First-principles data

* PrAu2In (space group No. 225), neutral Au vacancy (V_Au): DFT-r2SCAN (remark: 4f moments left out) ΔM_tot per vacancy 0.00 Bohr magnetons
* NaSnSbTe3 (space group No. 12), neutral Te vacancy (V_Te): r2SCAN+rVV10 ΔM_tot per vacancy 0.00 Bohr magnetons
* L12-ordered CoPt3, neutral Co vacancy (V_Co): DFT-r2SCAN ΔM_tot per vacancy -3.36 Bohr magnetons
* HoPtAs (space group No. 194), neutral Ho vacancy (V_Ho): DFT-r2SCAN (remark: 4f moments left out) ΔM_tot per vacancy 0.00 Bohr magnetons
* hexagonal Ta2N (space group No. 162), neutral N vacancy (V_N): DFT-r2SCAN ΔM_tot per vacancy 0.00 Bohr magnetons
* Ag2BeSiTe4 (space group No. 82), neutral Ag vacancy (V_Ag): DFT-r2SCAN ΔM_tot per vacancy 0.00 Bohr magnetons
* Sc3RhZn2 (space group No. 65), neutral Zn vacancy (V_Zn): DFT-r2SCAN ΔM_tot per vacancy 0.00 Bohr magnetons
* CoAl3 (space group C2/m), neutral Al vacancy: DFT-r2SCAN ΔM_tot per vacancy 0.00 Bohr magnetons
* SrTeO4 (space group No. 14), neutral O vacancy (V_O): r2SCAN+rVV10 ΔM_tot per vacancy 0.00 Bohr magnetons
* CdSb2S4 (space group No. 12), neutral Sb vacancy (V_Sb): r2SCAN+rVV10 ΔM_tot per vacancy 0.00 Bohr magnetons
* CaY2NS2 (space group No. 164), neutral N vacancy (V_N): DFT-r2SCAN ΔM_tot per vacancy 0.00 Bohr magnetons
* Bi10Se3 (space group No. 166), neutral Bi vacancy (V_Bi): r2SCAN+rVV10 ΔM_tot per vacancy 0.00 Bohr magnetons
* HfSnO4 (space group No. 65), neutral Sn vacancy (V_Sn): DFT-r2SCAN ΔM_tot per vacancy 2 Bohr magnetons
* ZnMnSi2O6 (space group No. 14), neutral Mn vacancy (V_Mn): r2SCAN+U ΔM_tot per vacancy 3 Bohr magnetons
* V2RuGe (space group Ama2), neutral V vacancy: DFT-r2SCAN ΔM_tot per vacancy 0.00 Bohr magnetons
* majindeite (Mg2Mo3O8), neutral Mo vacancy (V_Mo): DFT-r2SCAN ΔM_tot per vacancy 0.00 Bohr magnetons